Computed values

Formula & Space group & System & Functional & Bulk modulus [GPa] \\
\hline
HfRuI$_{6}$ & P$\bar{3}$1m, #162 & - & r²SCAN+rVV10 & 14 \\
Ba$_{2}$CoZnN & P4/mmm, #123 & - & HSE06 hybrid DFT & 56 \\
L10-ordered FeAu & - & - & r2SCAN meta-GGA & 159 \\
Pb$_{3}$S$_{2}$Br$_{2}$ & C2/m, #12 & - & DFT (PBEsol) & 17 \\
In$_{2}$ScPd$_{3}$ & P4/mmm, #123 & - & r2SCAN meta-GGA & 128 \\
ordered CaInAs$_{0.25}$P$_{0.75}$ & Pm, #6 & - & PET-OMAD-S (machine-learned potential) & 47 \\
UFe6Ge6 & P6/mmm & - & SevenNet-l3i5 (machine-learned potential) & 148 \\
ordered HfCuSn$_{0.5}$Si$_{0.5}$As & P$\bar{4}$m2, #115 & - & DFT (PBEsol) & 131 \\
Ta$_{2}$GeSeTe & P3m1, #156 & - & r²SCAN+D3(BJ) & 54 \\
LiHg2TlTe4 & I-42m & - & DFT (PBEsol) & 31 \\
Ba2CaS3 & P-3m1 & on the lattice of Ba2SrS3 & r2SCAN meta-GGA & 39 \\
RuIrO$_{4}$ & Pmn2$_{1}$, #31 & - & DFT-LDA & 322 \\